Simulation summary

formula; method; remark; result
WSeS/Mo0.5W0.5Se2 van der Waals heterostructure; r²SCAN+rVV10 with HSE06 band edges; this method failed a lab check: barrier for holes; valence band lineup (Mo0.5W0.5Se2 measured from WSeS) 0.451 eV
ZrSSe/MoSe2 van der Waals heterostructure; r²SCAN+rVV10 with HSE06 band edges; this method failed a lab check: barrier for holes; valence band lineup (MoSe2 measured from ZrSSe) 0.657 eV
LaOCl/HgI2 van der Waals heterostructure; r²SCAN+rVV10 with HSE06 band edges; this method failed a lab check: barrier for holes; valence band lineup (HgI2 measured from LaOCl) 1.57 eV
PtTe2/MoS2 van der Waals heterostructure; r²SCAN+rVV10 with HSE06 band edges; this method failed a lab check: barrier for holes; valence band lineup (MoS2 measured from PtTe2) -1.60 eV